SrHfP2 [R-3m]
functional: r²SCAN
remark: doubtful
phonon-limited in-plane resistivity ρab at 300 K: 60.29 μΩ·cm
phonon-limited electrical resistivity ρc at 300 K: 85.03 μΩ·cm
electron-phonon coupling parameter: 0.162
electron mean free path (EMFP) at 300 K: 14.04 nm